First-principles data

Compound	Space group	System	Method	Remark	Result
ordered Sc₀.₁₂₅Al₀.₈₇₅N	Cm	Mg dopant on an Al site, ordered alloy, Wyckoff position 2a, coordinated by 4 N at an average distance of 1.91 Å	DD-RSH-CAM	a lower state may be missing; a charge may not be stable; the carriers may be the host's own; a further charge may be stable; this method missed its lab check	most positive stable charge state 1 e
amorphous Si3N4 with 4.3 NH2 and 4.3 NH per nm²	-	bis(cyclopentadienyl)dihydridomolybdenum adsorbed, 1.16 nm² cell	transition-state theory on ωB97M-V//r²SCAN+rVV10	not checked against measurements; one patch of a glass that a learned potential made; the slab has a lower form	Ea(molecular desorption, 250 °C) in the Arrhenius rate law 0.85 eV; log10[k_des,mol (s⁻¹)] at 150 °C 7.1; log10[k_des,mol (s⁻¹)] at 250 °C 9.1; log10[k_des,mol (s⁻¹)] at 350 °C 10.3; log10[k_des,mol (s⁻¹)] at 450 °C 11.3
adatom on Cu(111)	-	reaction CuCl(NH3)* → CuCl(NH3)(g) at the added Cu atom (originally bonded to 3 Cu), periodic surface cell, 1.37 nm² in area	RPBE//r²SCAN+rVV10	not checked against measurements; a state may be metastable	desorption energy (E_des) of the etch product 0.64 eV
Al at an Nb site in a-Ni₆₀Nb₄₀	-	average over sites	PBEsol on r²SCAN geometries	the same calculation in r2SCAN missed its lab check; a learned potential made the glass; only 2 sites gave a value; sites were chosen for an easy hop of the host's atom	activation energy of the vacancy hop relative to that of Nb itself (difference in barriers minus vacancy binding) -0.33 eV